Calculated properties

r²SCAN run on MgTa4Rh5 in P4/mmm finished: total DOS at the Fermi energy calculated with SOC = 0.78 per eV per atom, E_coh with spin-orbit coupling = 6.32 eV per atom
r²SCAN run on CuAu6In2 in P42/mnm finished: total DOS at the Fermi energy calculated with SOC = 0.23 per eV per atom
r²SCAN run on Hf4ZnAlC2 in P-6m2 finished: total DOS at the Fermi energy calculated with SOC = 0.42 per eV per atom, E_coh with spin-orbit coupling = 6.24 eV per atom
r²SCAN+rVV10 run on Pb2SnGeS5 in Cmc21 finished: total DOS at the Fermi energy calculated with SOC = 0.04 per eV per atom
r²SCAN run on AcOsSi2 in P21/m finished: total DOS at the Fermi energy calculated with SOC = 0.40 per eV per atom
r²SCAN run on MgAgAu4Zn2 in R-3m finished: total DOS at the Fermi energy calculated with SOC = 0.26 per eV per atom
r²SCAN run on ordered Hf0.5Ti1.5P in I4mm finished: total DOS at the Fermi energy calculated with SOC = 0.47 per eV per atom, E_coh with spin-orbit coupling = 5.62 eV per atom
r²SCAN run on Sc5IrBi2 in Pnma finished: total DOS at the Fermi energy calculated with SOC = 0.64 per eV per atom
r²SCAN run on MnAu6Sn in C2/m finished: total DOS at the Fermi energy calculated with SOC = 0.31 per eV per atom
r²SCAN run on SrPd4GaSn2 in R-3m finished: total DOS at the Fermi energy calculated with SOC = 0.42 per eV per atom
r²SCAN run on Ta2NbSi2 in P4/mbm finished: total DOS at the Fermi energy calculated with SOC = 0.59 per eV per atom, E_coh with spin-orbit coupling = 6.76 eV per atom
r²SCAN run on IrPdGe2 in Pmc21 finished: total DOS at the Fermi energy calculated with SOC = 0.16 per eV per atom
r²SCAN run on UAuGe in P63/mmc finished: total DOS at the Fermi energy calculated with SOC = 0.93 per eV per atom
r²SCAN run on HfMn2Co9 in R-3m finished: total DOS at the Fermi energy calculated with SOC = 0.87 per eV per atom, E_coh with spin-orbit coupling = 4.61 eV per atom
r²SCAN+rVV10 run on Sn3Sb2Se6 in P-3 finished: total DOS at the Fermi energy calculated with SOC = 0.04 per eV per atom
r²SCAN run on Pt5Cu6Ag in Cmmm finished: total DOS at the Fermi energy calculated with SOC = 0.54 per eV per atom